Simulation summary

LiNaAl$_2$Se$_4$ (space group #121), lattice parameters set to LiAgAl$_2$Se$_4$ values
functional: DFT-PBEsol
C$_{11}$: 61.59 GPa
C$_{12}$: 52.41 GPa
C$_{13}$: 40.95 GPa
C$_{33}$: 63.84 GPa
C$_{44}$: -1.51 GPa